Q: What does HSE06 give for a Lu dopant on an Y site (3-fold site) in Y<sub>3</sub>InN<sub>2</sub> [No. 194] (1/18 substitution)?
A: The substitution energy is 0.0 eV.